First-principles data

1. a-Al₂O₃ with 7.2 F/nm², reaction [C6H6N]H* + Ru(EtCp)2 → [C6H6N]Ru(EtCp)* + EtCpH (Ru(EtCp)2 = bis(ethylcyclopentadienyl)ruthenium) at a full inhibitor layer of aniline (bound by aniline → aniline*; 0.9 per nm²), in-plane cell area 1.11 nm², pressure of the gas 10 Pa: transition-state theory on ωB97M-V//r²SCAN+rVV10 (remark: not checked against measurements; an unconfirmed saddle; one patch of a glass that a learned potential made; the slab has a lower form; with estimated vibrations) Arrhenius activation energy for reaction from the adsorbed state (250 °C) 2.30 eV, log10[k(250 °C)/s⁻¹] for the adsorbed precursor state reacting -8.6, log10 of the back-reaction rate constant in s⁻¹ at 250 °C 7.4, decadic logarithm of the reaction probability per incident molecule at 250 °C -18.5
2. bare W(110) slab, reaction [C4H9S]* + AlCl3 → Cl* + [C4H9S]AlCl2* at a full inhibitor layer of butanethiol (bound by BuSH → C4H9S* + ½ H2; 6.1 per nm²), 1.48 nm² surface unit cell: optB88-vdW//r²SCAN+rVV10 (remark: not checked against measurements; other bonds change too) ΔE_rxn (separated reactants → adsorbed products) 0.45 eV, reaction energy including product desorption, relative to the separated reactants 2.25 eV
3. Si0.5Ge0.5(100), with OH on each dimer's Si and H on its Ge, on alternate sides of the row, reaction O-H* + MoCl5 → O-MoCl4* + HCl, 1.22 nm² cell: rev-vdW-DF2//r²SCAN+rVV10 (remark: r2SCAN+rVV10 missed its lab check on barriers; one random arrangement of the alloy) activation energy from the adsorbed state 0.65 eV, TS energy relative to separated reactants -0.80 eV
4. TiN(100) (clean surface), MoCl5 adsorbed on a full inhibitor layer of 1-octanethiol (bound by OctSH → C8H17S* + ½ H2; 5.6 per nm²), 1.78 nm² surface unit cell: r²SCAN+rVV10 (remark: not checked against measurements) adsorption energy for molecular (undissociated) adsorption, negative if favourable -0.81 eV
5. Cu2O(100) with 5.6 bridging OH per nm² (a model of copper's native oxide) versus amorphous Si3N4 with 4.3 NH2 and 4.3 NH per nm², initial uptake of bis(acetylacetonato)dioxomolybdenum with no inhibitor, partial pressure of the precursor: 10 Pa: transition-state theory on r²SCAN+rVV10 (no better than guessing on published processes) (remark: this method missed its lab check on sticking probabilities; first steps on ideal surfaces, not a film's selectivity; one patch of a glass that a learned potential made; the slab has a lower form; this approach missed its lab check on selectivity; uptake on Si3N4 may be too low; uptake on oxidised Cu may be too high) lg of the uptake rate on surface-oxidised Cu relative to that on Si₃N₄, at 150 °C 1.2, lg of the uptake rate on surface-oxidised Cu relative to that on Si₃N₄, at 250 °C 2.2, lg of the uptake rate on surface-oxidised Cu relative to that on Si₃N₄, at 350 °C 2.3
6. bare CoSi2(111), ending in a Si-Co-Si trilayer, reaction Hf(NMe2)4 → Hf(NMe2)3* + NMe2* (Hf(NMe2)4 = tetrakis(dimethylamido)hafnium) at a full inhibitor layer of aniline (bound by aniline → C6H6N* + H*; 3.6 per nm²), 1.10 nm² cell, gas at 10 Pa: transition-state theory on rev-vdW-DF2//r²SCAN+rVV10 (remark: not checked against measurements; a surface atom is drawn up, over an unknown barrier; from a constrained structure, not a true saddle; with estimated vibrations) Arrhenius activation energy for reaction from the adsorbed state (250 °C) 3.86 eV, log10[k(250 °C)/s⁻¹] for the adsorbed precursor state reacting -29.8, decadic logarithm of the reaction probability per incident molecule at 250 °C -43.7
7. a-TiO₂ slab with 4.1 OH per nm² following Mo(C₆H₆)₂ → Mo(C₆H₆)(ads) + C₆H₆(g), reaction Mo(C6H6)* + H2 → Mo(H2)* + C6H6 (with the co-reactant's H-H bond parted), in-plane cell area 1.46 nm², pressure of the gas 10 Pa: transition-state theory on r²SCAN+rVV10 (remark: not checked against measurements; a lower path may exist; a spin crossing wasn't calculated; one patch of a glass that a learned potential made; the precursor's own reaction is doubtful) Arrhenius activation energy for reaction from the adsorbed state (250 °C) 1.02 eV, log10 A (s⁻¹), reaction from the adsorbed state, 250 °C 13.0, log10[k(250 °C)/s⁻¹] for the adsorbed precursor state reacting 3.2, decadic logarithm of the reaction probability per incident molecule at 250 °C -9.4
8. a-HfO₂ with a surface OH coverage of 6.7 per nm², reaction Hf(NMe2)4 → HfC8H24N4(H)* (in which the surface's O-H bond parts, with what it took from the surface in brackets; Hf(NMe2)4 = tetrakis(dimethylamido)hafnium) at a full inhibitor layer of FC6H4NH2 (bound by FC6H4NH2 + OH* → C6H5NF* + H2O; 3.3 per nm²), less one molecule per cell,, in-plane cell area 1.19 nm², pressure of the gas 10 Pa: transition-state theory on r²SCAN+rVV10 (remark: not checked against measurements; from a constrained structure, not a true saddle; one patch of a glass that a learned potential made; with estimated vibrations) log10 A (s⁻¹), reaction from the adsorbed state, 250 °C 9.9, log10[k(250 °C)/s⁻¹] for the adsorbed precursor state reacting 10.7
9. amorphous MoO₃ slab with a surface OH density of 4.1 per nm², modeling the native oxide on molybdenum, reaction Ru(EtCp)2 → C14H17Ru* + H* (by C-H scission, and then H2O leaves to the gas; Ru(EtCp)2 = bis(ethylcyclopentadienyl)ruthenium) at a full inhibitor layer of 3-hexyne (bound by hexyne + H* → C6H11*; 2.7 per nm²), less one molecule per cell,, 1.46 nm² surface unit cell: optB88-vdW//r²SCAN+rVV10 (remark: not checked against measurements; one patch of a glass that a learned potential made) ΔE_rxn (separated reactants → adsorbed products) -0.45 eV, reaction energy including product desorption, relative to the separated reactants 0.41 eV
10. amorphous SiO2 with 4.1 OH per nm², bis(1-dimethylamino-2-propoxo)nickel adsorbed, 1.45 nm² cell, gas at 10 Pa: transition-state theory on HSE06-D3(BJ)//r²SCAN+rVV10 (remark: not checked against measurements; one patch of a glass that a learned potential made; the slab has a lower form) common logarithm of the fraction of sites occupied by the intact molecule at equilibrium at 250 °C, disregarding reactions 0.0
11. wz-CoO(0001) with 5.7 bridging OH nm⁻², as a model of the native oxide on cobalt, reaction O-H* + RuCpEt(CO)2 → O-RuEt(CO)2* + CpH (RuCpEt(CO)2 = dicarbonyl(cyclopentadienyl)(ethyl)ruthenium), 1.40 nm² surface unit cell: r²SCAN+rVV10 bond distance of the new Ru-O bond in the final state 2.06 Å
12. H-terminated Ge(100)-(2×1), one H per surface dimer atom, reaction MoO2Cl2 → MoO2Cl2* (in which the surface's Ge-Ge bond parts), in-plane cell area 1.28 nm², pressure of the gas 10 Pa: transition-state theory on HSE06-D3(BJ)//r²SCAN+rVV10 (remark: r2SCAN+rVV10 missed its lab check on sticking probabilities; with estimated vibrations) log10[k(250 °C)/s⁻¹] for the adsorbed precursor state reacting -1.4
13. Si(100)-(2×1), with one NH2 and one H on each dimer, and every NH2 on the same side of the row, reaction Si-H* + MoOCl4 → Si-(MoOCl4·H)*, 1.18 nm² cell: optB88-vdW//r²SCAN+rVV10 (remark: r2SCAN+rVV10 missed its lab check on barriers; an electron probably moves on adsorption) activation energy from the adsorbed state 1.00 eV
14. bare cubic TaN(100), distorted versus amorphous SiO2 with 4.1 OH per nm², initial uptake of (cyclopentadienyl)tris(dimethylamido)hafnium with no inhibitor, partial pressure of the precursor: 10 Pa: transition-state theory on optB88-vdW//r²SCAN+rVV10 (no better than guessing on published processes) (remark: r2SCAN+rVV10 missed its lab check on sticking probabilities; first steps on ideal surfaces, not a film's selectivity; one patch of a glass that a learned potential made; the slab has a lower form; this approach missed its lab check on selectivity; uptake on TaN(100) may be too high) log₁₀ of the uptake-rate ratio of TaN(100) to SiO₂ at 150 °C 0.0, log₁₀ of the uptake-rate ratio of TaN(100) to SiO₂ at 250 °C 0.0, log₁₀ of the uptake-rate ratio of TaN(100) to SiO₂ at 350 °C 0.0
15. AlN(0001), with NH2 on three in four of the top Al atoms and NH3 on the rest, carrying the product of N-H* + MoOCl4 → N-MoOCl3* + HCl, reaction MoOCl3* + H2 → MoHOCl2* + HCl, 1.00 nm² cell: optB88-vdW//r²SCAN+rVV10 (remark: not checked against measurements; the polar slab has an unscreened field; the precursor's own reaction is doubtful) ΔE_rxn (separated reactants → adsorbed products) 0.47 eV, reaction energy including product desorption, relative to the separated reactants 0.93 eV, energy cost of desorbing the volatile by-product 0.47 eV
16. hydroxylated (0001) surface of hexagonal La₂O₃ with 10.0 OH groups per nm², reaction Ru(tmm)(CO)3 → RuC7H6O3* (in which the surface's O-H bond parts; Ru(tmm)(CO)3 = tricarbonyl(trimethylenemethane)ruthenium), 1.20 nm² surface unit cell: r²SCAN+rVV10 (remark: the slab has a lower form; the surface has many forms, and lower ones may exist) dTS(C–O) of the bond formed in the reaction 1.95 Å, dTS(O–H) of the bond cleaved in the reaction 1.00 Å, lower limit on the imaginary-mode wavenumber at the TS 212 cm⁻¹, ΔE_ZPE of the transition state with respect to the isolated reactants 0.00 eV
17. bare Ru(0001) slab, reaction RuO4 → RuO3* + O* at a full inhibitor layer of 1-octanethiol (bound by OctSH → C8H17S* + ½ H2; 5.7 per nm²), in-plane cell area 1.57 nm², pressure of the gas 10 Pa: transition-state theory on optB88-vdW//r²SCAN+rVV10 (remark: not checked against measurements; from a constrained structure, not a true saddle; other bonds change too; the adsorbed precursor is ionized, so this holds only at about one per cell; the inhibitors move aside, over an unknown barrier; the rate leaves out the wait in a deeper state, so may be far too fast; the top may be a constrained point on the way into the layer; with estimated vibrations) log10 of net reaction events per site per second at 150 °C, disregarding competing reactions -2.4, log10 of net reaction events per site per second at 250 °C, disregarding competing reactions -1.8, log10 of net reaction events per site per second at 350 °C, disregarding competing reactions -1.4
18. a-InGaZnO₄ with a surface OH coverage of 6.9 per nm², reaction O-H* + Ru(PhEt)(Et-chd) → O-Ru(PhEt)(Et-chd·H)* (Ru(PhEt)(Et-chd) = (1-ethyl-1,4-cyclohexadiene)(ethylbenzene)ruthenium), in-plane cell area 1.16 nm², pressure of the gas 10 Pa: transition-state theory on optB88-vdW//r²SCAN+rVV10 (remark: r2SCAN+rVV10 missed its lab check on sticking probabilities; a lower path may exist; crowded by its periodic images; one patch of a glass that a learned potential made; the product can fall back, so it assumes a further step that takes 1 s; the slab has a lower form) log10 of net reaction events per site per second at 150 °C, disregarding competing reactions -4.1, log10 of net reaction events per site per second at 250 °C, disregarding competing reactions -5.7, log10 of net reaction events per site per second at 350 °C, disregarding competing reactions -7.4, log10 of net reaction events per site per second at 450 °C, disregarding competing reactions -8.7
19. bare Mo(110) slab, reaction Mo(CO)6 → Mo(CO)5* + CO* at a full inhibitor layer of iodoethane (bound by EtI → C2H5* + I*; 2.6 per nm²), less one molecule per cell,, 1.54 nm² surface unit cell: r²SCAN+rVV10 (remark: not checked against measurements; from a constrained structure, not a true saddle; other bonds change too; the inhibitors move aside, over an unknown barrier; the top is only an upper limit; the top may be a constrained point on the way into the layer) TS energy relative to separated reactants -1.18 eV, ETS(inhibited) − ETS(uninhibited), each at its best site 4.13 eV
20. amorphous WO₃ slab with a surface OH density of 4.1 per nm², modeling the native oxide on tungsten, reaction O-H* + MoO2Cl2 → O-MoO2Cl* + HCl at a full inhibitor layer of butylphosphonic acid (bound by BuPO3H2 + OH* → PC4H10O3* + H2O; 1.4 per nm²), 1.46 nm² surface unit cell: r²SCAN+rVV10 (remark: not checked against measurements; one patch of a glass that a learned potential made) ΔE_rxn (separated reactants → adsorbed products) -0.44 eV, reaction energy including product desorption, relative to the separated reactants 0.01 eV
21. distorted bare cubic TaN(100) surface, reaction HfCp(OMe)3 → Hf(C5H5)(OMe)2* + OMe* (HfCp(OMe)3 = (cyclopentadienyl)trimethoxohafnium), in-plane cell area 1.54 nm², pressure of the gas 10 Pa: transition-state theory on rev-vdW-DF2//r²SCAN+rVV10 (remark: this method missed its lab check on sticking probabilities; a structure isn't fully relaxed; its electronic state is in doubt; the ideal slab's distortion is peculiar to this cell; with estimated vibrations) log10[k(250 °C)/s⁻¹] for the adsorbed precursor state reacting -3.8
22. bare Pt(111) slab, reaction MoCl5 → MoCl4* + Cl* at a full inhibitor layer of pyridine (bound by pyridine → C5H4N* + ½ H2; 4.2 per nm²), less one molecule per cell,, in-plane cell area 1.67 nm², pressure of the gas 10 Pa: transition-state theory on rev-vdW-DF2//r²SCAN+rVV10 (remark: not checked against measurements; an unconfirmed saddle; its electronic state is in doubt; the inhibitors move aside, over an unknown barrier; with estimated vibrations) Arrhenius activation energy for reaction from the adsorbed state (400 °C) 0.10 eV, log10[k(400 °C)/s⁻¹] for the adsorbed precursor state reacting 12.4, log10 of the back-reaction rate constant in s⁻¹ at 400 °C 11.2, log10(r_fwd / s⁻¹) per site at 400 °C, reverse reaction neglected 4.1
23. disordered RuO2 layer on Ru(0001), with 3.8 OH per nm² (a model of ruthenium's native oxide), tetrakis(ethylmethylamido)hafnium adsorbed, 1.57 nm² cell: transition-state theory on optB88-vdW//r²SCAN+rVV10 (remark: not checked against measurements; a lower, reacted state exists; includes a change of the surface's moments; includes a rearrangement of the surface; its electronic state is in doubt; one patch of a glass that a learned potential made) Arrhenius parameter Ea of molecular desorption at 250 °C 2.43 eV, log10 of the rate coefficient for molecular desorption in s⁻¹ at 150 °C -6.7, log10 of the rate coefficient for molecular desorption in s⁻¹ at 250 °C -1.1, log10 of the rate coefficient for molecular desorption in s⁻¹ at 350 °C 2.6, log10 of the rate coefficient for molecular desorption in s⁻¹ at 450 °C 5.3
24. bare Cu(111), reaction Ru(chd)(CO)3 → Ru(chd)(CO)2* + CO* (Ru(chd)(CO)3 = tricarbonyl(1,3-cyclohexadiene)ruthenium) at a full inhibitor layer of acetic acid (bound by AcOH → C2H3O2* + ½ H2; 6.7 per nm²), less one molecule per cell,, 1.48 nm² cell, gas at 10 Pa: transition-state theory on optB88-vdW//r²SCAN+rVV10 (remark: not checked against measurements; an unconfirmed saddle; the product can fall back, so it assumes a further step that takes 1 s; with estimated vibrations) log10 of net reaction events per site per second at 150 °C, disregarding competing reactions -17.1, log10 of net reaction events per site per second at 250 °C, disregarding competing reactions -16.6, log10 of net reaction events per site per second at 350 °C, disregarding competing reactions -16.2
25. hydroxylated wurtzite ZnO(0001), with 5.6 bridging OH per nm², reaction Mo(CO)6 → MoC6O6* (in which the surface's O-H bond parts), 1.08 nm² cell, gas at 10 Pa: transition-state theory on HSE06-D3(BJ)//r²SCAN+rVV10 (remark: r2SCAN+rVV10 missed its lab check on sticking probabilities; the polar slab has an unscreened field; the product can fall back, so it assumes a further step that takes 1 s) log10 of net reaction events per site per second at 150 °C, disregarding competing reactions 2.0, log10 of net reaction events per site per second at 250 °C, disregarding competing reactions -0.1, log10 of net reaction events per site per second at 350 °C, disregarding competing reactions -2.5, log10 of net reaction events per site per second at 450 °C, disregarding competing reactions -4.2